Simulation summary

Compound; System; Method; Remark; Result
the 180° domain wall on (10-10) in wurtzite Al0.833Lu0.167N; the zigzag inversion boundary IDB*, one random arrangement of 216 sites; PBEsol on r2SCAN+rVV10 geometries; not checked against measurements; "domain wall energy per unit area 196 mJ/m²; mean areal energy barrier for flat-wall motion over one step 444 mJ/m²"
pristine wurtzite ZnO(10-10); ligand transfer O* + COCl2 → O-COCl* + Cl*, which hands Cl to a top Zn atom (originally bonded to 3 O), periodic surface cell, 1.34 nm² in area; ωB97M-V//r2SCAN+rVV10; not checked against measurements; "intrinsic activation energy (relative to the adsorbed reactant) 0.11 eV; energy of the transition state relative to the isolated reactants -0.72 eV; reverse barrier 2.53 eV; effective activation energy E_a,eff (largest uphill climb from any state to a later one) 0.11 eV"
amorphous WO3 with 4.1 OH per nm² (a model of tungsten's native oxide); "reaction O-[C3H9Si]* + MoO2Cl2 → O-MoOCl2(O[C3H9Si])* at a full inhibitor layer of (dimethylamino)trimethylsilane (bound by SiMe3(NMe2) + H* → SiC3H9* + C2H7N; 2.7 per nm²), 1.46 nm² cell, gas at 10 Pa"; transition-state theory on ωB97M-V//r2SCAN+rVV10; "not checked against measurements; one patch of a glass that a learned potential made; the product can fall back, so it assumes a further step that takes 1 s; with estimated vibrations"; "log₁₀ of the net reaction rate per surface site (s⁻¹) at 250 °C, side reactions ignored -16.5; log₁₀ of the net reaction rate per surface site (s⁻¹) at 400 °C, side reactions ignored -14.3; log₁₀ of the net reaction rate per surface site (s⁻¹) at 550 °C, side reactions ignored -14.2"
tetragonal P42/nmc HfO₂ with Si substituting 6.25% of the cations; ε_xx = ε_yy = -1% referred to the polar phase's (111) plane, this phase's own lowest-energy orientation, one SQS realization, Hf₃₀Si₂O₆₄; r2SCAN+rVV10; the tetragonal cell is distorted, and is tetragonal only on average; "average AIM (Bader) charge of Si 3.31 e; average AIM (Bader) charge of Hf 2.73 e; average AIM (Bader) charge of O -1.39 e"
amorphous mixed oxide of indium, gallium and zinc in the atomic proportions 2:1:2; "In atom (bonded to 6 O; to 5 O without the defect; 2.87 Å from the defect) at interstitial H (charge -1; as a hydroxyl; nearest metals Zn at 2.4 Å, In at 2.5 Å, Zn at 2.7 Å, Zn at 2.7 Å and In at 2.9 Å)"; r²SCAN; "not checked against measurements; a learned potential made the glass; metals trap two of the electrons, and in HSE06 such forms are almost never as stable as charge +1; includes a lasting rearrangement of the glass; without the cell's charged background, about 0.2 eV higher per unit of positive charge; with the core hole its sign may differ"; "ΔE_B(In 1s, initial state) with respect to the pristine-film In average 0.04 eV; defect-induced initial-state shift in the In 1s binding energy of the same atom 0.19 eV"
otherwise H-passivated (110) surface of Si; band of the Ge-H stretch of GeH bonded to Ge and two Si (one mode per cell) at the reacting site after the step Si2H6(g) → Si2H5* + H* (at two bonded surface atoms (bare Ge and bare Ge)), computational cell 1.3 nm² in area; GGA-PBEsol; "not checked against measurements; the product may have lower forms"; integrated IR absorption intensity per cell, polarised along the surface normal 8.0 km/mol
amorphous form of InGaZnO₄; "In atom (bonded to 4 O and 1 H; to 5 O without the defect; 2.19 Å from the defect) at an O vacancy holding two H (charge 0; as two H on metals; the missing O was bonded to 1 In, 1 Ga and 1 Zn; nearest metals Ga at 1.8 Å, Zn at 2.2 Å, In at 2.3 Å, Zn at 2.8 Å and Ga at 3.6 Å)"; r²SCAN; "not checked against measurements; a learned potential made the glass; includes a lasting rearrangement of the glass; with the core hole its sign may differ"; "ΔE_B(In 1s, initial state) with respect to the pristine-film In average 0.86 eV; defect-induced initial-state shift in the In 1s binding energy of the same atom 0.48 eV"
F⁻-assisted hydrolysis of the Si–O bond in Si(OH)₃-OSiH₃ (SiO₂ cluster model) in aqueous solution; 3 additional explicit H₂O, etchant at 1 mol L⁻¹, associative reaction path; ωB97M-V/SMD//B3LYP-D4; this method missed its lab check; "ΔG‡(25 °C, largest rise from reactants or any earlier minimum) 67.8 kJ mol⁻¹; log10 of the per-bond transition state theory rate in s⁻¹ at 25 °C in 1 M etchant 0.9; decimal logarithm of the second-order Eyring rate coefficient per bond in dm³ mol⁻¹ s⁻¹ at 25 °C and infinite dilution 0.9"
magnesia; nitrogen interstitial, in the lowest-energy configuration along its migration path; HSE; not checked against measurements; "trace of the relaxation volume tensor for q = +1, E_F at the VBM 15.0 Å³; defect relaxation volume in charge state +1 at E_F = E_CBM 25.4 Å³"
rutile modification of TiO₂; (101) film strained 25% of the way to the lattice of SnO2, space group P1, the ideal rutile cell's axes, single domain at 0 K and fixed strain; r2SCAN+rVV10 with PBEsol's Born charges and ε∞; "this method missed its lab check; its symmetry isn't settled; r2SCAN+rVV10 missed a lab check of how strain shifts anatase's soft mode; undoped rutile TiO2 comes out much too soft"; "electric-field-induced polarisation at 1 MV/cm along the softer of the two film-normal directions 27.78 μC/cm²; stored energy density U (E = 1 MV/cm, out of plane, softer polarity) 11.80 J/cm³"
In-Ga-Zn-O in the amorphous phase, cation composition In:Ga:Zn = 1:4:1; -; r²SCAN; a learned potential made the glass; average number of nearest neighbors per O atom 3.23
(10-13)[1-210] symmetrical tilt boundary in hexagonal close-packed ruthenium; -; LAK + Landauer transport; the same calculation in r2SCAN missed its lab check; "AR 0.318 fΩ m²; mean electron reflection probability 35.9 %; Landauer–Büttiker conductance per unit area 1.130 ×10¹⁵ S/m²"